DFT results

Li4PdSnO6 [No. 5] by r2SCAN -> electron occupation of the 2p subshell per oxygen atom 5.1, barycentre of the filled part of the O 2p band referenced to the valence band edge Ev -2.36 eV
HgZnTe2 [No. 31] by r²SCAN+rVV10 -> electron occupation of the 5d subshell per mercury atom 10, barycentre of the filled part of the Hg 5d band referenced to the valence band edge Ev -7.04 eV, electron occupation of the 3d subshell per zinc atom 10, barycentre of the filled part of the Zn 3d band referenced to the valence band edge Ev -7.19 eV, electron occupation of the 5s subshell per tellurium atom 1.9, barycentre of the filled part of the Te 5s band referenced to the valence band edge Ev -11.38 eV
Pr3Pd6Sb5 [No. 59] by r2SCAN -> electron occupation of the 5d subshell per praseodymium atom 2.2, occupied Pr 5d band centre relative to EF -2.44 eV, electron occupation of the 4d subshell per palladium atom 9.4, occupied Pd 4d band centre relative to EF -3.19 eV, electron occupation of the 5s subshell per antimony atom 1.5, occupied Sb 5s band centre relative to EF -9.95 eV
Y5Tl4In [No. 123] by r2SCAN -> electron occupation of the 4d subshell per yttrium atom 2.0, occupied Y 4d band centre relative to EF -2.06 eV, electron occupation of the 6s subshell per thallium atom 1.3, occupied Tl 6s band centre relative to EF -7.10 eV, electron occupation of the 6p subshell per thallium atom 2.2, occupied Tl 6p band centre relative to EF -2.11 eV
Na2CeGeTe4 [No. 10] by r²SCAN+rVV10 -> electron occupation of the 5s subshell per tellurium atom 1.7, barycentre of the filled part of the Te 5s band referenced to the valence band edge Ev -10.37 eV, electron occupation of the 5p subshell per tellurium atom 4.6, barycentre of the filled part of the Te 5p band referenced to the valence band edge Ev -1.79 eV
ScHfNi2Ga4 [No. 38] by r2SCAN -> electron occupation of the 3d subshell per scandium atom 1.9, occupied Sc 3d band centre relative to EF -2.20 eV, electron occupation of the 5d subshell per hafnium atom 3.1, occupied Hf 5d band centre relative to EF -2.64 eV, electron occupation of the 3d subshell per nickel atom 8.8, occupied Ni 3d band centre relative to EF -2.32 eV
ScRu2B3 [No. 63] by r2SCAN -> electron occupation of the 3d subshell per scandium atom 1.8, occupied Sc 3d band centre relative to EF -3.15 eV, electron occupation of the 4d subshell per ruthenium atom 7.2, occupied Ru 4d band centre relative to EF -3.56 eV, electron occupation of the 2p subshell per boron atom 2.5, occupied B 2p band centre relative to EF -5.29 eV
Mg8IrGa2 [No. 12] by r2SCAN -> electron occupation of the 5d subshell per iridium atom 8.8, occupied Ir 5d band centre relative to EF -2.27 eV, electron occupation of the 4s subshell per gallium atom 1.7, occupied Ga 4s band centre relative to EF -6.31 eV, electron occupation of the 4p subshell per gallium atom 3.8, occupied Ga 4p band centre relative to EF -2.33 eV
Y3Ga9Al2 [No. 71] by r2SCAN -> electron occupation of the 4d subshell per yttrium atom 2.2, occupied Y 4d band centre relative to EF -2.77 eV, electron occupation of the 4s subshell per gallium atom 1.0, occupied Ga 4s band centre relative to EF -7.09 eV, electron occupation of the 4p subshell per gallium atom 2.1, occupied Ga 4p band centre relative to EF -4.06 eV
C18H12F4N2S2 [No. 14] by r²SCAN+rVV10 -> electron occupation of the 3p subshell per sulfur atom 3.7, barycentre of the filled part of the S 3p band referenced to the valence band edge Ev -3.30 eV, electron occupation of the 2p subshell per fluorine atom 5.2, barycentre of the filled part of the F 2p band referenced to the valence band edge Ev -6.30 eV
Tb2Ni2In [No. 65] by r2SCAN -> electron occupation of the 5p subshell per indium atom 2.3, occupied In 5p band centre relative to EF -2.03 eV
AgIrS2 [No. 166] by r2SCAN -> electron occupation of the 4d subshell per silver atom 9.8, barycentre of the filled part of the Ag 4d band referenced to the valence band edge Ev -3.91 eV, electron occupation of the 5d subshell per iridium atom 7.6, barycentre of the filled part of the Ir 5d band referenced to the valence band edge Ev -2.64 eV, electron occupation of the 3p subshell per sulfur atom 4.5, barycentre of the filled part of the S 3p band referenced to the valence band edge Ev -4.19 eV
SrCuO2 [No. 63] by r2SCAN -> electron occupation of the 3d subshell per copper atom 9.2, barycentre of the filled part of the Cu 3d band referenced to the valence band edge Ev -2.85 eV, electron occupation of the 2p subshell per oxygen atom 5.2, barycentre of the filled part of the O 2p band referenced to the valence band edge Ev -3.17 eV
Fr3MnH5 [No. 140] by r²SCAN+rVV10 -> electron occupation of the 3d subshell per manganese atom 5.3, barycentre of the filled part of the Mn 3d band referenced to the valence band edge Ev -2.71 eV, electron occupation of the 1s subshell per hydrogen atom 1.6, barycentre of the filled part of the H 1s band referenced to the valence band edge Ev -2.16 eV
ScAlTeO6 [No. 163] by r2SCAN -> electron occupation of the 5p subshell per tellurium atom 1.2, barycentre of the filled part of the Te 5p band referenced to the valence band edge Ev -5.22 eV, electron occupation of the 2p subshell per oxygen atom 5.0, barycentre of the filled part of the O 2p band referenced to the valence band edge Ev -2.37 eV
LuRh3C [No. 221] by r2SCAN -> electron occupation of the 5d subshell per lutetium atom 1.9, occupied Lu 5d band centre relative to EF -3.35 eV, electron occupation of the 4f subshell per lutetium atom 14, occupied Lu 4f band centre relative to EF -4.71 eV, electron occupation of the 4d subshell per rhodium atom 8.1, occupied Rh 4d band centre relative to EF -3.02 eV